HfH2Te [R3m] / DFT-r2SCAN / highest phonon frequency 1321 cm-1 / highest longitudinal phonon frequency at gamma 1274 cm-1 / mean phonon frequency 540 cm-1 / Debye temperature of the mean phonon frequency 1036 K / widest phonon gap 279 cm-1 / zero point energy 100.4 meV/atom
Lu2SrO4 [Fd-3m] / DFT-r2SCAN / highest phonon frequency 592 cm-1 / mean phonon frequency 288 cm-1 / Debye temperature of the mean phonon frequency 553 K / widest phonon gap 47 cm-1 / zero point energy 53.6 meV/atom / isochoric specific heat at 298 K 0.289 J/(g K)
V2Mn2BaO8 [I41/acd] / r2SCAN+U / highest phonon frequency 893 cm-1 / mean phonon frequency 356 cm-1 / Debye temperature of the mean phonon frequency 683 K / widest phonon gap 290 cm-1 / zero point energy 66.3 meV/atom / isochoric specific heat at 298 K 0.521 J/(g K)
SnCsS3 [P-1] / r2SCAN+rVV10 / highest phonon frequency 470 cm-1 / mean phonon frequency 175 cm-1 / Debye temperature of the mean phonon frequency 336 K / widest phonon gap 102 cm-1 / zero point energy 32.6 meV/atom / isochoric specific heat at 298 K 0.330 J/(g K)
alpha-CsHF2 [I4/mcm] / DFT-r2SCAN / highest phonon frequency 1603 cm-1 / highest longitudinal phonon frequency at gamma 1603 cm-1 / mean phonon frequency 440 cm-1 / Debye temperature of the mean phonon frequency 844 K / widest phonon gap 571 cm-1 / zero point energy 81.9 meV/atom
PbFCl-type GdOCl / DFT-r2SCAN / highest phonon frequency 586 cm-1 / highest longitudinal phonon frequency at gamma 557 cm-1 / mean phonon frequency 241 cm-1 / Debye temperature of the mean phonon frequency 461 K / widest phonon gap 93 cm-1 / zero point energy 44.7 meV/atom
Zn4Pd4La3 [Immm] / DFT-r2SCAN / highest phonon frequency 200 cm-1 / mean phonon frequency 108 cm-1 / Debye temperature of the mean phonon frequency 208 K / widest phonon gap 0 cm-1 / zero point energy 20.1 meV/atom / isochoric specific heat at 298 K 0.242 J/(g K)
BaGa2B2O7 [Cmcm] / DFT-r2SCAN / highest phonon frequency 1443 cm-1 / highest longitudinal phonon frequency at gamma 1443 cm-1 / mean phonon frequency 493 cm-1 / Debye temperature of the mean phonon frequency 946 K / widest phonon gap 186 cm-1 / zero point energy 91.7 meV/atom
SrCa2P2 [P-3m1] / r2SCAN+rVV10 / highest phonon frequency 341 cm-1 / highest longitudinal phonon frequency at gamma 341 cm-1 / mean phonon frequency 180 cm-1 / Debye temperature of the mean phonon frequency 344 K / widest phonon gap 0 cm-1 / zero point energy 33.4 meV/atom
In2CuAgSe4 [I-42m] / r2SCAN+rVV10 (remark: may be too low, without LO-TO splitting) / highest phonon frequency 230 cm-1
Al5Co6Mn [Cmmm] / DFT-r2SCAN / highest phonon frequency 410 cm-1 / mean phonon frequency 268 cm-1 / Debye temperature of the mean phonon frequency 515 K / widest phonon gap 6 cm-1 / zero point energy 49.9 meV/atom / isochoric specific heat at 298 K 0.476 J/(g K)
BaVO3Cl [Pnma] / DFT-r2SCAN / highest phonon frequency 1013 cm-1 / highest longitudinal phonon frequency at gamma 1013 cm-1 / mean phonon frequency 322 cm-1 / Debye temperature of the mean phonon frequency 617 K / widest phonon gap 193 cm-1 / zero point energy 59.8 meV/atom
C12H8Cl2N2Pb [C2/c] / r2SCAN+rVV10 / highest phonon frequency 3166 cm-1
Co2O5P [I41/amd] / r2SCAN+U (remark: may be too low, without LO-TO splitting) / highest phonon frequency 1051 cm-1
ZrVSi2O7 [C2] / r2SCAN+U / highest phonon frequency 1240 cm-1 / highest longitudinal phonon frequency at gamma 1240 cm-1 / mean phonon frequency 467 cm-1 / Debye temperature of the mean phonon frequency 896 K / widest phonon gap 133 cm-1 / zero point energy 86.9 meV/atom
TlPd3H [Pm-3m] / DFT-r2SCAN / highest phonon frequency 455 cm-1 / mean phonon frequency 172 cm-1 / Debye temperature of the mean phonon frequency 331 K / widest phonon gap 161 cm-1 / zero point energy 32.1 meV/atom / isochoric specific heat at 298 K 0.220 J/(g K)
IrCuF6 [P-1] / DFT-r2SCAN (remark: may be too low, without LO-TO splitting) / highest phonon frequency 601 cm-1
GaFeSbO6 [C2/c] / r2SCAN+U (remark: may be too low, without LO-TO splitting) / highest phonon frequency 748 cm-1
MoWTe2Se2 [P-6m2] / r2SCAN+rVV10 / highest phonon frequency 297 cm-1 / mean phonon frequency 173 cm-1 / Debye temperature of the mean phonon frequency 332 K / widest phonon gap 0 cm-1 / zero point energy 32.2 meV/atom / isochoric specific heat at 298 K 0.202 J/(g K)
Mg2V2O7 [C2/c] / DFT-r2SCAN / highest phonon frequency 1024 cm-1 / highest longitudinal phonon frequency at gamma 1024 cm-1 / mean phonon frequency 418 cm-1 / Debye temperature of the mean phonon frequency 801 K / widest phonon gap 153 cm-1 / zero point energy 77.7 meV/atom
CrPdO2 delafossite / r2SCAN+U (remark: may be too low, without LO-TO splitting) / highest phonon frequency 711 cm-1
Na3GdC3O9 [Ama2] / DFT-r2SCAN / highest phonon frequency 1600 cm-1 / highest longitudinal phonon frequency at gamma 1600 cm-1 / mean phonon frequency 514 cm-1 / Debye temperature of the mean phonon frequency 985 K / widest phonon gap 319 cm-1 / zero point energy 95.5 meV/atom
AlBiBaO4 [P21/m] / DFT-r2SCAN / highest phonon frequency 827 cm-1 / highest longitudinal phonon frequency at gamma 827 cm-1 / mean phonon frequency 327 cm-1 / Debye temperature of the mean phonon frequency 626 K / widest phonon gap 106 cm-1 / zero point energy 60.7 meV/atom
HfMnO3 [R-3] / r2SCAN+U / highest phonon frequency 679 cm-1 / highest longitudinal phonon frequency at gamma 667 cm-1 / mean phonon frequency 325 cm-1 / Debye temperature of the mean phonon frequency 623 K / widest phonon gap 0 cm-1 / zero point energy 60.4 meV/atom